Crystal  Symmetry  System  Theory  Shortest distance between the two Cd atoms [Å]
monoclinic La6Au3Cd2Cu10Sn9  C2  two dopants in close proximity  r²SCAN  3.133